- KTbTe<sub>4</sub> [P4/nbm], (1 1 2) surface: DFT-r2SCAN (remark: may be polar) γ<sub>surf</sub> 0.39 J m-2
- SrNiSn<sub>2</sub> [Cmcm]: r2SCAN+rVV10 median-to-maximum ratio of the plasma frequencies along the three principal axes 0.91, α<sub>sol</sub> (flat surface) 47 %, visible light transmission (VLT) at 10 nm film thickness 36.7 %
- BaSbO2Cl [Cmcm], (131) surface: DFT-r2SCAN γ<sub>surf</sub> 0.46 J m-2
- Ti<sub>3</sub>SiO<sub>8</sub> [P-43m]: DD-r2SCANH DD-r²SCANH direct–fundamental gap difference E<sub>g</sub>,dir − E<sub>g</sub> 0.06 eV
- Bi<sub>6</sub>VO<sub>12</sub> [R-3]: DFT-r2SCAN density ρ 8.90 g cm⁻³, E<sub>compound</sub> − E<sub>competing</sub> phases 103 meV per atom, cohesive energy 4.19 eV atom⁻¹, D(E<sub>F</sub>) 0.43 per eV per atom
- RhTe6Br3 [R-3c]: Boltzmann equation in r2SCAN+rVV10 wave-like tunneling fraction of the lattice thermal conductivity at 300 K from the Boltzmann transport equation with r2SCAN 10.00 %, κ<sub>ph</sub> anisotropy ratio (max/min, 300 K, r2SCAN-BTE) 4.23, minimum over directions of the lattice thermal conductivity κ<sub>l</sub> at 300 K from r2SCAN Boltzmann transport 0.47 W/m·K, average phonon linewidth-to-frequency ratio at 300 K from the Boltzmann transport equation with r2SCAN 2.20 %, average κ<sub>L</sub> at 300 K (BTE, r2SCAN) 0.98 W/m·K
- LaMnSi [P4/nmm]: Meep, on r2SCAN ER of the wire-grid polarizer (WGP) at 365 nm 24.5 dB, 365 nm transmittance as a wire-grid polarizer 65 %
- LaTh<sub>3</sub>N<sub>4</sub> [Cmmm], element: Th: PBEsol, harmonic PBEsol rms displacement of Th along one axis at 298 K 0.059 angstrom
- Nb<sub>8</sub>V [I4/mmm], (1 1 0) surface: DFT-r2SCAN electron work function 4.62 eV
- DyFe2Co2B [Cmm2]: DFT-r2SCAN (remark: 4f moments left out) total magnetic moment per atom 0.00 μB per atom; vs measured: DyFe2Co2B (P6/mmm): saturation moment per atom 0.667 μB
- LuTaO<sub>4</sub> [P2/c]: MPB, on r2SCAN with the gap of HSE06 smallest centre-to-centre separation of a waveguide pair at λ = 633 nm 1027 nm
- NaHf<sub>3</sub>S<sub>6</sub> [P-3m1]: r2SCAN+rVV10 plasma frequency ω<sub>p</sub> along b 3.24 eV, plasma frequency along the c axis 0.22 eV, largest principal plasma frequency 3.24 eV
- YCuTe<sub>2</sub> [P3m1], temperature: 600, carriers: electrons, doping: 19: DFT-r2SCAN ratio of the maximum n-type power factor along the best axis to the worst-axis power factor at the same carrier concentration (AMSET, 600 K) 30.9, maximum n-type thermoelectric figure of merit at 600 K for an assumed κ<sub>L</sub> 1.05, electron deformation potential 1.2 eV, AMSET input high-frequency relative permittivity 10.8
- Zr<sub>4</sub>ZnGa<sub>3</sub> [Pmm2]: DFT-r2SCAN volume 19.2 Å³/atom
- Ac<sub>6</sub>NpO<sub>12</sub> [R-3]: DFT-r2SCAN volume 18.2 Å³/atom
- BiNiO3 [P21/c], (110) surface: r2SCAN+rVV10 γ<sub>surf</sub> 1.32 J m-2
- Rb<sub>2</sub>Ag<sub>3</sub>In [Pmma]: G0W0@r2SCAN hot-electron lifetime at 2 eV (G0W0) 6.1 fs, electron IMFP at 2 eV (G0W0) 2.8 nm, electron IMFP at 5 eV (G0W0) 0.7 nm, inelastic lifetime τ of 2 eV holes in the G0W0 approximation 4.4 fs, hot-hole inelastic mean free path λ<sub>h</sub> at 2 eV from one-shot GW 1.3 nm
- Li<sub>3</sub>MgGa<sub>2</sub> [P6<sub>3</sub>/mmc]: DFT-r2SCAN volume 17.2 Å³/atom
- HfNb2Mo [Immm], (103) surface: DFT-r2SCAN electron work function 3.65 eV
- InGaS<sub>3</sub> [P6<sub>1</sub>], carriers: holes: DFT-HSE06 HSE06 m<sub>h</sub>* in the lightest direction without SOC 1.64 m₀, non-SOC HSE06 hole mass in the direction of largest mass 4.73 m₀, assured DOS mass m<sub>d</sub>* for holes from non-SOC HSE06 6.02 m₀, hole Fermi surface complexity factor (HSE06, no SOC) 3.7, assured p-type complexity factor (non-SOC HSE06) 3.5, minimum vertical separation between the two highest valence bands near the VBM (HSE06 without SOC) 0.00 eV
- Zr<sub>4</sub>In<sub>2</sub>N [I4<sub>1</sub>/amd]: DFT-PBEsol smallest principal plasma frequency 1.54 eV, largest principal plasma frequency 1.81 eV, ħω_p,a 1.54 eV, plasma frequency ω<sub>p</sub> along b 1.54 eV, plasma frequency along the c axis 1.81 eV, v<sub>F</sub> (rms) 2.15 10⁵ m/s
- cubic spinel ZnIn<sub>2</sub>O<sub>4</sub>: r2SCAN with independent particles and HSE06's gap, at long wavelengths zero-frequency birefringence at the independent-particle level 0.000, zero-frequency IPA refractive index n(0) 1.96
- Hf2MoIn [P4/mmm]: DFT-r2SCAN total magnetic moment per atom 0.00 μB per atom
- TlPr3O6 [Cmc21], (021) surface: DFT-r2SCAN (remark: may be polar) γ<sub>surf</sub> 1.16 J m-2
- BaSr<sub>8</sub>Ca<sub>4</sub> [I4/m]: DFT-r2SCAN imaginary part of the interband dielectric function averaged over 800–2500 nm 25.5, volume-normalized absorption cross-section of a small spherical particle in water, averaged over λ = 700–1350 nm 6.6 μm² per μm³, volume-normalized absorption cross-section of a small spherical particle in water, averaged over λ = 400–700 nm 78.4 μm² per μm³
- TlPb<sub>2</sub>Se<sub>3</sub> [P-3m1]: r2SCAN+rVV10 density ρ 8.36 g cm⁻³, E<sub>compound</sub> − E<sub>competing</sub> phases 35 meV per atom, cohesive energy 3.31 eV atom⁻¹, D(E<sub>F</sub>) 0.51 per eV per atom
- Ca<sub>5</sub>Ta<sub>4</sub>O<sub>15</sub> [P-3c1]: DFT-HSE06 calculated E<sub>gap</sub> 5.30 eV
- ScSi<sub>2</sub> [Cmmm]: DFT-r2SCAN median-to-maximum ratio of the plasma frequencies along the three principal axes 0.92, α<sub>sol</sub> (flat surface) 38 %, visible light transmission (VLT) at 10 nm film thickness 19 %, −ε′/ε″ (633 nm) 0.19, R at 633 nm 61 %, polarization contrast in reflectance at 633 nm 13 points
- Cu<sub>2</sub>MgSnS<sub>4</sub> [I-42m]: r2SCAN+rVV10 static relative permittivity 9.9
- wurtzite MgTe: r2SCAN+rVV10 shear modulus μ 13 GPa, Young's modulus 34 GPa
- Ti<sub>4</sub>AlC<sub>2</sub> [Cmcm]: DFT-PBEsol total magnetic moment per atom 0.00 μB per atom
- Rb2TeO3 [C2/m]: DFT-HSE06 formation enthalpy -1.46 eV atom⁻¹